Crystal	Symmetry	System	Functional	Remark	Result
the aqueous cleavage of the Si-O bond of Si(OSiH3)(OH)2-OSiH3 (a cluster model of SiO2) by F⁻	-	4 further explicit waters, etchant at 1 mol/L, associative path	LC-ωPBE-D3(BJ)/SMD//B3LYP-D4	this method missed its lab check; the change with temperature is unreliable	log10 of the per-bond transition state theory rate in s⁻¹ at 80 °C in 1 M etchant 0.8
α-PdCl₂, (110) surface	-	reaction Pd(PMe3)* + PMe3(g) → Pd(PMe3)2* at a top Pd atom (originally bonded to 4 Cl), 1.55 nm² surface cell	rev-vdW-DF2//r²SCAN+rVV10	not checked against measurements; a state may be metastable	reaction energy of the ligand uptake step -1.53 eV
a-InZnO (In:Zn = 1:2)	-	O atom (neighbours Zn at 1.84 Å (which has 3 O), Zn at 1.89 Å (4 O), In at 2.02 Å (5 O); 3.56 Å from the defect) at an O vacancy (charge 0; the missing O was bonded to 1 In and 3 Zn; nearest metals Zn at 1.7 Å, In at 2.4 Å, Zn at 2.4 Å, Zn at 2.7 Å and Zn at 3.0 Å)	LAK with a full core hole on r²SCAN geometries	such values missed their lab check; a learned potential made the glass	O K-edge NEXAFS onset shift referenced to the same atom without the defect 0.12 eV; E_centroid(with defect) − E_centroid(without defect) for the same atom's O K-edge absorption 0.05 eV
gas-phase reaction WCl5 + SiH(OSiH3)3 → WHCl4 + SiCl(OSiH3)3	-	second reactant: a molecular model of a hydride; surface modeled: silica	ωB97X-D3(BJ)	-	entropy change of the reaction at 298 K and 1 bar 31.0 J/(mol K)
ZrC	Fm-3m	Sn migration by the vacancy mechanism, on C's site, paired with a vacancy of C	optB86b-vdW on r²SCAN geometries	not checked against measurements	binding energy of the solute–vacancy pair (positive values mean binding) 0.18 eV
copper (Cu)	Fm3̄m	interstitial N paired with Co substituting for Cu, 108-site supercell, pair separation 1.79 Å, 4 common host neighbors, N coordinated by 5 Cu	r2SCAN	-	shortest N-Cu interatomic distance 1.93 Å
GaAlAs₂:Se (P-4m2, [Se] = 6.8×10²⁰ cm⁻³, 3.12% of As sites)	-	ordered alloy phase, periodic dopants in the neutral charge state, lattice vectors of the r2SCAN-relaxed undoped host	r2SCAN	not checked against measurements	(E_F − E_CBM)_SOC − (E_F − E_CBM)_noSOC for the rigid-band pristine host with the same number of electrons -0.001 eV
H-terminated Si(001)-(2×1) under +3.0% biaxial strain	-	neutral N atom on Si's site, 2.51 nm² surface cell	r²SCAN+rVV10	this method missed its lab check; includes a rearrangement of the surface; the dopant has lost some of that site's bonds	segregation energy from the ninth to the second atomic layer, negative if favourable -1.10 eV; E(layer 3, between dimer rows) − E(layer 9) 0.28 eV; energy change on moving the atom from the ninth to the sixth layer -0.15 eV
gas-phase ion-pair formation e⁻ + Hf(OMe)4(SMe2) → Hf(OMe)3(SMe2)⁺ + OCH3⁻ + e⁻	-	-	PBE0-D3(BJ)//ωB97X-D3(BJ)	not checked against measurements	thermochemical onset at 0 K 7.65 eV
reaction of adsorbed cyclo[CCHCH(O)CHCH] with adsorbed O to adsorbed cyclo[CCCHCH(O)CH] and OH on Rh(100)	-	-	r²SCAN+rVV10//rev-vdW-DF2	not checked against measurements	Δ_rE for separately adsorbed species 0.10 eV
phosphorus ingress at the Si/Ti-terminated (0001) face of Ti₅Si₃	-	θ_P = 2.1 atoms/nm², lowest surface minimum → lowest subsurface minimum ≤ 2.15 Å deep	rev-vdW-DF2	not checked against measurements	overall ΔE‡ (no ZPE correction) 2.23 eV; zero-point energy correction to the barrier 0 eV; attempt frequency ν_0 (T = 300 °C) 3e+12 s⁻¹
2H-aluminum nitride	-	substitutional Sn impurity at the Al site, charge 0, spin 1/2, about Cs symmetry, nucleus: N with 3 Al at 1.89 to 1.91 Å and 1 Sn at 2.10 Å, 2.1 Å from the atom with the most spin	r²SCAN on HSE06 geometries	this charge is never the stable one	¹⁴N nuclear quadrupole coupling constant 1.47 MHz; net unpaired spin inside the atomic Voronoi polyhedron 0.012 electrons
adsorbed Al(C₂H₅)Cl on θ-CuAl₂(101) with mixed Al/Cu termination	-	-	rev-vdW-DF2	-	adsorbate net charge from Bader charge analysis 0.14 e; adsorption-induced work function change at a coverage of one adsorbate per 1.41 nm² -0.11 eV; ω_max of the adsorbate (harmonic) 2978 cm-1
aqueous cleavage of the Si-O bond of Si(OH)3-OB(OH)3⁻ (a cluster model of borosilicate glass) by HF with HCl	-	3 additional explicit water molecules, 1 M preassociated etchant, associative pathway	r²SCAN-D4/SMD//B3LYP-D4	this method missed its lab check	ΔG of adduct intermediate IM4 with respect to the separate reactants at 25 °C -22.4 kJ mol⁻¹; relative Gibbs energy of transition state 5 (Si–O scission, 25 °C, separated reactants = 0) -16.0 kJ mol⁻¹; G_rel of the product complex (25 °C, reference: infinitely separated reactants) -52.9 kJ mol⁻¹
amorphous Al2O3 on amorphous InGa3Zn2O8	-	interstitial H (charge +1; 0.9 Å into the amorphous InGa3Zn2O8 from the interface; nearest its centre are H at 0.0 Å, O at 1.0 Å and O at 1.9 Å) in a stack	PBEsol on HSE06 geometries	atoms' shifts narrowly missed their lab check; one small model of the interface	initial-state ΔBE(Ga 2p) due to the defect (single atom, higher ΔBE of 2 site types 2.5 Å from defect center) 0.41 eV; defect-induced Zn 2p BE shift in the initial-state approximation (one atom, 2.9 Å from the defect center) 0.26 eV; defect-induced initial-state O 1s binding-energy shift averaged over 2 atoms 2.9 Å from the defect center 0.20 eV; defect-induced O 1s BE shift in the initial-state approximation (one atom, 3.0 Å from the defect center) 0.43 eV; defect-induced Ga 2p BE shift in the initial-state approximation (one atom, 3.1 Å from the defect center) 0.15 eV; initial-state contribution to the defect-induced O 1s binding-energy shift ΔE_B of an individual atom 3.2 Å from the defect center (algebraically lower of 2 distinct shifts at that distance) 0.17 eV
HfO₂:In (Pca2₁, 6.25% cation-site substitution, 1.56% of O sites vacant for charge balance)	-	(001) layer under equibiaxial strain of -2%, one Hf₃₀In₂O₆₃ special quasi-random cell, domain-wall-free switching with interchange of spacer and polar sublayers	r²SCAN+rVV10	not checked against measurements	transition-state energy for polarization switching, relative to the initial polar state 70.1 meV per formula unit; energy of the switched state referenced to the as-built state, dopants staying on the same sites 12.8 meV per formula unit; spontaneous polarization P_s (half the switched charge along c) 55.6 μC cm⁻²
zinc-blende ZnSe	-	substitutional Mn impurity at the Zn site, most stable geometry for each charge state	DD-r²SCAN	not checked against measurements	triply degenerate eigenvalue of the elastic dipole tensor (q = 0, > 0 for dilatation of the crystal) 2.4 eV
wurtzite gallium nitride	P6₃mc	substitutional W impurity at the Ga site, spin-1/2 center with charge +2, near-Cs symmetry	PBEsol on HSE06 geometries	-	total spin population on the Ga atoms 0.13 electrons; total spin population on the N atoms 0.24 electrons; total spin population on the W atoms 0.63 electrons
4H-SiC	P63mc	Mg on Si's site next to Mg on Si's site, on the hexagonal site of Si and the quasi-cubic site of Si, net spin 2 μB at charge 0 and 3 μB at charge -1, in a metastable form at charge 0	DD-r²SCAN	may be a broken-symmetry spin state; the spin is unsure; such values missed their lab check	reorganisation energy λ for q = 0, starting at the q = -1 equilibrium geometry 0.29 eV; Huang–Rhys factor for lattice relaxation after the charge-state change -1 → 0, evaluated in charge state 0 4.3; accepting-mode phonon energy ħΩ for charge state 0, along the 0/-1 configuration coordinate 56 meV; reorganisation energy λ for q = -1, starting at the q = 0 equilibrium geometry 0.32 eV; Huang–Rhys factor for lattice relaxation after the charge-state change 0 → -1, evaluated in charge state -1 4.7; accepting-mode phonon energy ħΩ for charge state -1, along the 0/-1 configuration coordinate 60 meV
AlI₃* → AlI₂* + I*, Al/Cu-terminated η2-CuAl(001), axes b < c < a	-	-	rev-vdW-DF2	this method missed its lab check	transition-state energy relative to the adsorbed reactant 0.15 eV; transition-state energy referenced to the vapor-phase reactant -2.36 eV
ordered Hf₀.₅Zr₀.₅O₂	Pc	complex of a substitutional Si impurity at the Hf site and a substitutional Al impurity at the Hf site, chemically ordered alloy, most stable configuration at every charge state	r2SCAN	not checked against measurements	charge-state -1 relaxation volume, Fermi level pinned to the valence band edge 1.6 Å^3; charge-state -1 relaxation volume, Fermi level pinned to the conduction band edge -0.5 Å^3; biaxial strain coefficient of the formation energy ((001) plane, tensile strain positive) in charge state -1, Fermi energy at the valence-band maximum -101 meV/%; ∂E_form/∂ε for [100] uniaxial loading with free lateral relaxation, tensile strain positive, charge -1, Fermi energy at the VBM -84 meV/%
rhombohedral LAO	R3̄c	substitutional Mg impurity at the Al site, μ_tot(q = 0) = 1 μB, μ_tot(q = -1) = 0 μB	DD-r²SCAN	-	(−/0) defect level above the top of the valence band 0.70 eV; (−/0) defect level below the bottom of the conduction band 5.54 eV
non-crystalline In–Ga–Zn oxide with [In]:[Ga]:[Zn] = 4:1:1	-	Zn atom (bonded to 5 O at 2.03 to 2.15 Å), defect-free, melt-quenched sample 7	r²SCAN with semicore states	such values missed their lab check; a learned potential made the glass	C_Q (e²qQ/h) of ⁶⁷Zn -19.0 MHz
wurtzite-structure ZnO with 8.33% of its cation sites occupied by Cd	-	(0001) film, biaxial strain ε = 0%, one Zn₄₄Cd₄O₄₈ quasirandom cell, no domain walls	LDA	not checked against measurements	stress-form piezoelectric constant (e33) 1.35 C/m2; stress-form piezoelectric constant (e31) -0.69 C/m2; stress-form piezoelectric constant (e15) -0.54 C/m2; substrate-clamped piezoelectric coefficient (e31,f) -1.43 C/m2